formula; symmetry; system; theory; remark; result
gaseous TeH(vinyl); -; name: hydrido(vinyl)tellurium; ωB97X-D3(BJ); -; "ZPE 1.330 eV; min. harmonic vib. freq. 126 cm^-1; highest harmonic vibrational frequency 3239 cm^-1"
amorphous In-Zn oxide (In:Zn = 1:1); -; O atom (bonded to 2 In and 1 Zn at 1.93 to 2.13 Å), defect-free, quenched sample 1; LAK on r2SCAN geometries; "such values missed their lab check; a learned potential made the glass"; ¹⁷O C_Q 3.63 MHz
hcp Ru(0001) / one sheet of h-BN / hcp Ru(0001) junction; -; listed bottom to top, matched 13:16:13 in surface cells, largest strain 1.4%, twist angles 14° then 14° between close-packed rows of neighbouring layers, using the sheet's zigzag rows; r2SCAN+rVV10; "an idealized interface; a layer is distorted or partly rebuilt"; "interlayer spacing (between the h-BN and the upper Ru) 2.71 Å; shortest B-Ru distance (between the h-BN and the upper Ru) 2.27 Å; shortest N-Ru distance (between the h-BN and the upper Ru) 2.24 Å"
bare Ru(0001); -; band of the umbrella of CH3 bonded to Ru and Si (2 modes per cell) at the reacting site before the step Cl* + SiMe3* → SiMe3Cl (earlier: SiMe3Cl dissociates at its bond to Cl), 1.0 nm² cell; DFT (PBEsol); not checked against measurements; I_IR per cell (E ⊥ surface) 8.2 km/mol
3C-carborundum; -; Ir_Si defect; HSE06 hybrid DFT; "spin-orbit coupling matters here, and is left out; less sure for a partly filled d or f shell"; "charge-state transition level (+1/0) referenced to the VBM 1.86 eV; charge-state transition level (+1/0) under the CBM 0.37 eV"
Cl⁻ formation from gaseous AlCl2 by electron-induced ion-pair dissociation, leaving AlCl⁺; -; -; ωB97M-V//ωB97X-D3(BJ); not checked against measurements; 0 K thermochemical limit for the reaction 8.54 eV
elemental barium; Im-3m; r2SCAN lattice parameters and atomic positions; r2SCAN + Boltzmann transport with a constant mean free path; "this method missed its lab check; the structure isn't fully relaxed"; "apparent carrier concentration from the magnitude of the mean Hall coefficient at 295 K 0.980 ×10²² cm⁻³; ratio of Hall mobility to mean free path (in nm) at 295 K 2.50 cm²/Vs"
N2-for-Te substitution in a suspended 2H-MoTe2 monolayer; -; -; HSE06 hybrid DFT; such values missed their lab check; "charge-state transition level (+2/+1) referenced to the VBM -0.17 eV; charge-state transition level (+2/+1) under the CBM 1.73 eV; ε(+2/+1) − E_vac -5.38 eV; charge-state transition level (+1/0) referenced to the VBM 0.43 eV; charge-state transition level (+1/0) under the CBM 1.14 eV; ε(+1/0) − E_vac -4.78 eV"
non-crystalline Al2O3 with 7.2 surface OH groups per square nanometer; -; "reaction O-H* + WCl5 → O-WCl4* + HCl at a full inhibitor layer of acetic acid (bound by AcOH + OH* → C2H3O2* + H2O; 5.4 per nm²), less one molecule per cell,, supercell area of 1.11 nm²"; HSE06-D3(BJ)//r2SCAN+rVV10; "not checked against measurements; one patch of a glass that a learned potential made; the reference layer relaxed to a lower form; the slab has a lower form"; overall reaction energy, separated reactants to separated products -0.40 eV
dissociative electron attachment to gas-phase RuCl2Br yielding Cl⁻ and RuClBr; -; -; B2GP-PLYP-D3(BJ)//ωB97X-D3(BJ); not checked against measurements; 0 K thermochemical limit for the reaction -0.98 eV
OsO2; Pa-3; r2SCAN structure; r2SCAN + Boltzmann transport with a constant mean free path; not checked against measurements; "transverse orbital magnetoresistance Δρ/ρ at Bλ = 100 T nm (averaged over three axes) 1.3 %; transverse orbital magnetoresistance Δρ/ρ at Bλ = 1000 T nm (averaged over three axes) 47 %; three-axis-averaged longitudinal orbital magnetoresistance at Bλ = 100 T·nm 0.99 %; three-axis-averaged longitudinal orbital magnetoresistance at Bλ = 1000 T·nm 30 %"
sigma-5 (310)[001] symmetric tilt grain boundary in fcc Cu with Zn impurity; -; areal solute density 1/0.81 nm⁻²; r2SCAN meta-GGA; only its sign was checked against measurements; "Rice-Wang change in work of separation per solute atom, solute at its most stable site on either fracture surface (negative if embrittling) -0.16 eV; change in work of separation per unit area (solute at its most stable site on either fracture surface) -0.03 J/m2"
CCC(ads) on PtSi(011) (b < a < c setting) with outermost Si layer; -; -; optB88-vdW//rev-vdW-DF2; "the same calculation in rev-vdW-DF2 missed its lab check; the surface itself rearranges"; E_f (vs. CH4(g), H2(g)) 6.50 eV
B2 Lu1 Ru1; Pnma; r2SCAN cell and atomic positions, with c > a > b; DFT (PBEsol); -; "ρλ along the a axis at constant λ 20.7 ×10⁻¹⁶ Ω m²; product of bulk resistivity and electron mean free path for current along b, with constant mean free path 19.6 ×10⁻¹⁶ Ω m²; ρ₀λ product along c (constant mean free path approximation) 22.6 ×10⁻¹⁶ Ω m²; resistivity-mean free path product ρλ in the constant-λ approximation (from the orientationally averaged conductivity) 20.9 ×10⁻¹⁶ Ω m²"
gaseous n-C3F7; -; name: heptafluoropropyl radical; r2SCAN-D4//ωB97X-D3(BJ); this method's mean absolute error is over its lab check's limit; EA_adiab 1.74 eV
c-boron arsenide; -; Cu incorporated on the B sublattice, 1×10²⁰ cm⁻³ of defects in the -2 charge state, neglecting phonon-carrier scattering; PBEsol (partly with r2SCAN force constants) + T-matrix and Boltzmann transport; the same calculation in r2SCAN missed its lab check on dopants that give free carriers; "relative decrease in lattice thermal conductivity κ_L at room temperature 88 %; increase in thermal resistivity at room temperature 6.0 m K/kW"